Calculated properties

* majindeite (Mg₂Mo₃O₈): DFT-HSE06 calculated band-gap energy 2.98 eV
* ordered Hg₀.₇₅Zn₀.₂₅Se (I4̄2m, No. 121): r²SCAN+rVV10 modulus of rigidity 15.5 GPa, Young's modulus (Y) 42.7 GPa, negative ratio of transverse to axial strain 0.37, crystal density 7.51 g/cm³, inverse volume compressibility 55.5 GPa, A^U 1.2
* Sc₃Ni₄Zn (R3̄m, No. 166): DFT-r2SCAN density of states at the Fermi level 0.66 per eV per atom
* K₂NaCdCl₅ (Cmc2₁, No. 36): r²SCAN+rVV10 hull distance 44 meV per atom, cohesive energy Ec 3.16 eV/atom, crystal density 2.72 g/cm³
* Rb₂PbPuSe₄ (P2/m, No. 10): r²SCAN+rVV10 shifted to the HSE06 gap calculated absorption threshold measured from the band-gap energy 0.33 eV, E_onset (direct absorption, α = 10/μm) 1.86 eV, direct contribution to the absorption coefficient at 589 nm 6.5 per μm, theoretical maximum power conversion efficiency of a 0.5 μm thick solar cell from direct absorption 19.3 %
* NaAgPtBr6 (P-31c): r²SCAN+rVV10 average Na Bader charge 0.86 e, average Ag Bader charge 0.59 e, average Pt Bader charge 0.66 e, average Br Bader charge -0.35 e
* Ca₂Au₃Ga₂ (Cmcm, No. 63): DFT-r2SCAN hyperbolic spectral bandwidth Δ(ħω) 0.00 eV, mean interband ε″ (800–2500 nm) 41
* BeSnAsP (Cc, No. 9): DFT-r2SCAN Eg (r2SCAN, no SOC) 1.01 eV